DFT results

compound	symmetry	theory	result
BeGd2EuO5	P2_1/c	DFT (r2SCAN)	C46 5.4 GPa
Mn2As3	C2/m	DFT (r2SCAN)	C11 95.3 GPa; C12 40.7 GPa; C13 27.8 GPa; C22 106 GPa; C23 45.4 GPa; C33 144 GPa
FeCo2	C2/m	DFT (r2SCAN)	C44 148 GPa; C55 128 GPa; C66 82.8 GPa; C15 14.0 GPa; C25 27.9 GPa; C35 -36.0 GPa
BaSr14Ca	P4/mmm	DFT (r2SCAN)	C11 12.6 GPa; C12 10.2 GPa; C13 9.7 GPa; C33 11.2 GPa; C44 10.8 GPa; C66 11.8 GPa
RuTiO4	Cmmm	DFT (r2SCAN)	C11 524 GPa; C12 34.3 GPa; C13 162 GPa; C22 471 GPa; C23 208 GPa; C33 495 GPa
CuPd4Sr2P3	P-4m2	DFT (r2SCAN)	C11 158 GPa; C12 59.1 GPa; C13 97.4 GPa; C33 157 GPa; C44 36.8 GPa; C66 24.3 GPa
AlRuCoTa	F-43m	DFT (r2SCAN)	C11 331 GPa; C12 176 GPa; C44 135 GPa
bct Sn	I4/mmm	DFT (r2SCAN)	C11 59.5 GPa; C12 37.9 GPa; C13 47.2 GPa; C33 84.2 GPa; C44 6.1 GPa; C66 29.6 GPa
Zr2BaO5	C2/m	DFT (r2SCAN)	C11 185 GPa; C12 95.2 GPa; C13 88.5 GPa; C22 285 GPa; C23 93.3 GPa; C33 151 GPa
BaSb2S4	P2_1/c	r²SCAN+rVV10	C46 -0.8 GPa
Ni3Cu3Ga2	Pmmm	DFT (r2SCAN)	C11 245 GPa; C12 139 GPa; C13 156 GPa; C22 244 GPa; C23 149 GPa; C33 233 GPa
MoRu3Al2	P4/mmm	DFT (r2SCAN)	C11 341 GPa; C12 167 GPa; C13 198 GPa; C33 366 GPa; C44 134 GPa; C66 144 GPa
Na3LaBi2S6	C2/m	DFT (r2SCAN)	C44 23.9 GPa; C55 24.2 GPa; C66 31.4 GPa; C15 -5.4 GPa; C25 4.7 GPa; C35 -0.2 GPa
VTi2AlO6	P1	r²SCAN+U	C44 96.0 GPa; C55 99.7 GPa; C66 98.4 GPa; C14 9.7 GPa; C15 19.0 GPa; C16 3.7 GPa
FeGaGe	Fddd	DFT (r2SCAN)	C44 64.0 GPa; C55 79.2 GPa; C66 71.3 GPa
Lu2Na2B2TeO10	P2_1/c	DFT (r2SCAN)	C11 186 GPa; C12 88.5 GPa; C13 65.3 GPa; C22 199 GPa; C23 68.9 GPa; C33 212 GPa
Bi2InTe4	R-3m	r²SCAN+rVV10	C11 59.1 GPa; C12 29.4 GPa; C13 23.6 GPa; C33 38.0 GPa; C44 18.5 GPa; C14 8.7 GPa
Pt5NiV4	P4/mmm	DFT (r2SCAN)	C11 464 GPa; C12 52.6 GPa; C13 154 GPa; C33 381 GPa; C44 149 GPa; C66 66.3 GPa
V4ZnCu3O14	P1	DFT (r2SCAN)	C45 -9.3 GPa; C46 1.7 GPa; C56 3.5 GPa
PtPd9Mg2	P4/mmm	DFT (r2SCAN)	C11 204 GPa; C12 149 GPa; C13 139 GPa; C33 203 GPa; C44 74.8 GPa; C66 79.1 GPa
V2CoSe4	C2/m	DFT (r2SCAN)	C46 5.2 GPa
In2Sr3	C2/c	DFT (r2SCAN)	C11 45.4 GPa; C12 16.7 GPa; C13 18.1 GPa; C22 37.2 GPa; C23 17.3 GPa; C33 50.1 GPa
Pt2Pd2P	Ccc2	DFT (r2SCAN)	C11 278 GPa; C12 165 GPa; C13 183 GPa; C22 255 GPa; C23 142 GPa; C33 246 GPa
vacancy-ordered double perovskite SnK2Cl6	Fm-3m	r²SCAN+rVV10	C11 28.9 GPa; C12 15.3 GPa; C44 13.5 GPa